DFT results

compound & system & theory & remark & result \\
\hline
non-crystalline In–Ga–Zn oxide with [In]:[Ga]:[Zn] = 3:2:1 & O atom (bonded to 2 In, 1 Ga and 1 Zn at 1.88 to 2.44 Å), defect-free, quenched sample 5 & r2SCAN & such values missed their lab check; a learned potential made the glass & ¹⁷O C_Q -3.47 MHz; electric-field-gradient (EFG) asymmetry η 0.81 \\
In-Ga-O in the amorphous phase (In:Ga at. ratio 1:5) & O atom (bonded to 3 Ga at 1.86 to 1.96 Å) (the lower in coupling of 2 such), defect-free, quenched sample 7 & HSE06 on r2SCAN geometries & such values missed their lab check; a learned potential made the glass & ¹⁷O C_Q 5.14 MHz \\
In-Ga-O in the amorphous phase (In:Ga at. ratio 1:2) & O atom (bonded to 2 In and 1 Ga; 2.78 Å from the defect) at an O vacancy holding one H (charge -1; as H on metal; the missing O was bonded to 2 In and 1 Ga; nearest metals Ga at 1.6 Å, In at 2.4 Å, In at 2.5 Å, Ga at 3.2 Å and Ga at 3.4 Å) & HSE06 on r2SCAN geometries & such values missed their lab check; a learned potential made the glass; metals trap two of the electrons, and in HSE06 such forms are almost never as stable as charge +1; includes a lasting rearrangement of the glass & ¹⁷O C_Q 5.66 MHz \\
non-crystalline In–Ga–Zn oxide with [In]:[Ga]:[Zn] = 2:3:1 & O atom (bonded to 1 In and 2 Ga; 3.40 Å from the defect) at an O vacancy (charge 0; the missing O was bonded to 1 In and 2 Ga; nearest metals Ga at 1.6 Å, In at 1.7 Å, Ga at 2.8 Å, Ga at 3.2 Å and Ga at 3.6 Å) & r2SCAN & such values missed their lab check; a learned potential made the glass; includes a lasting rearrangement of the glass & ¹⁷O C_Q 4.30 MHz; electric-field-gradient (EFG) asymmetry η 0.54 \\